Within r²SCAN+rVV10, YSc2In3Se6 in C2/m is found to have a phonon cutoff frequency of 277 cm^-1, a highest long-wavelength LO phonon frequency ωLO of 277 cm^-1, a mean phonon frequency of 120 cm^-1, a θD (from mean phonon frequency) of 229 K, a largest gap in the phonon spectrum of 0 cm^-1 and a vibrational zero-point energy of 22.2 meV atom⁻¹.
Within r2SCAN, La3Y5O12 in P1 (remark: without LO-TO splitting) is found to have an ω_max(Γ) of 567 cm^-1.
La2CuSnO6 in P21/m (at 300 K) was studied in r2SCAN, where its lattice thermal conductivity along the a axis within a single 100 nm grain equals 2.3 W m-1 K-1, its phonon thermal conductivity in the b direction inside one 100 nm grain equals 2.6 W m-1 K-1 and its c-axis κph within one 100 nm crystallite equals 1.5 W m-1 K-1.
Sc2S3 in R-3 (at 600 K) was studied in r2SCAN, where its lattice thermal conductivity along the a axis within a single 100 nm grain equals 2.5 W m-1 K-1, its phonon thermal conductivity in the b direction inside one 100 nm grain equals 2.5 W m-1 K-1 and its c-axis κph within one 100 nm crystallite equals 1.6 W m-1 K-1.
Within r²SCAN and r²SCAN+rVV10, Mg4CdSe5 in P3m1 is found to have a static εr of 7.2.
Within r2SCAN, BiTa3O9 in P2_1/m (remark: has imaginary modes; without LO-TO splitting) is found to have an ω_max(Γ) of 961 cm^-1.
MnCrO3 in P-1 (at 600 K) was studied in r²SCAN+U, where its upper cut-off frequency enclosing 50% of the integrated spectral thermal conductivity κ(ω) for 100 nm grains equals 128 cm^-1 and its upper cut-off frequency enclosing 90% of the integrated spectral thermal conductivity κ(ω) for 100 nm grains equals 301 cm^-1.
Within r²SCAN+U and HSE06, Ti3V2W(PO4)6 in R3 is found to have a longitudinal piezoelectric e constant maximised over direction of 0.09 C/m², a largest longitudinal piezoelectric charge coefficient of 0.8 pC/N, a highest piezoelectric d constant for shear deformation of 1.2 pC/N, a magnitude of the hydrostatic piezoelectric coefficient dh of 0.4 pC/N, an effective g33 along the optimum direction of 9.4 mV m/N and a square of the maximum thickness-mode electromechanical coupling factor of 0.1 %.
Within r2SCAN, Ba3Sc2O5F2 in I4/mmm is found to have a √⟨u_c²⟩ of F at 298 K of 0.104 angstrom and a square root of the mean-square displacement (MSD) of F along an axis normal to c at 298 K of 0.147 angstrom.
Positive charge carriers (holes) in Sr3Ga3SbSi2O14 in P321 was studied in HSE06 with spin–orbit coupling (remark: The holes are so heavy that they may hop rather than move in bands, which the calculation assumes), where its S at carrier concentration 1e+18 cm⁻³ and T = 900 K equals 870 μV/K, its S at carrier concentration 1e+19 cm⁻³ and T = 900 K equals 672 μV/K, its S at carrier concentration 1e+20 cm⁻³ and T = 900 K equals 473 μV/K and its S at carrier concentration 1e+21 cm⁻³ and T = 900 K equals 274 μV/K.
Within r²SCAN+U, SrCo2Fe(PO4)3 in Imma is found to have a Fe a-axis RMS displacement at 298 K of 0.057 angstrom, a square root of the b-axis mean-square displacement of Fe at 298 K of 0.074 angstrom, a √⟨u_c²⟩ of Fe at 298 K of 0.067 angstrom, a P a-axis RMS displacement at 298 K of 0.066 angstrom, a square root of the b-axis mean-square displacement of P at 298 K of 0.063 angstrom and a √⟨u_c²⟩ of P at 298 K of 0.063 angstrom.
ordered Cd0.875Zn0.125Te in F-43m was studied in r2SCAN, where its per-axis u_rms of Zn at T = 0 K equals 5.3 pm, its per-axis u_rms of Zn at T = 300 K equals 14.1 pm, its per-axis u_rms of Cd at T = 0 K equals 4.8 pm, its per-axis u_rms of Cd at T = 300 K equals 15.1 pm, its per-axis u_rms of Te at T = 0 K equals 4.2 pm and its per-axis u_rms of Te at T = 300 K equals 12.8 pm.